Computed values

Ag2RuBr4F2 (C2/m) / r²SCAN+rVV10 shifted to the HSE06 gap / principal index of refraction at λ = 589 nm with vibration direction 31° from c: 2.43 / real part of the refractive index at 589 nm with the electric field 33° off the a axis: 2.75 / refractive index along the b axis at 589 nm: 3.01
orthorhombic La4Ti5O2S12 (Amm2) / r²SCAN shifted to the HSE06 gap / refractive index along the a axis at 589 nm: 2.85 / refractive index along the b axis at 589 nm: 2.75 / c-axis refractive index at 589 nm: 2.70
orthorhombic magnesium cadmium sulfide Mg2CdS3 (Fdd2) / r²SCAN shifted to the HSE06 gap / refractive index along the a axis at 589 nm: 2.15 / refractive index along the b axis at 589 nm: 2.15 / c-axis refractive index at 589 nm: 2.14
monoclinic Ca(NH3)2Br2 (C2/m) / r²SCAN+rVV10 shifted to the HSE06 gap / real part of the refractive index at 589 nm with the electric field 48° off the a axis: 1.60 / refractive index along the b axis at 589 nm: 1.65 / principal index of refraction at λ = 589 nm with vibration direction 41° from c: 1.67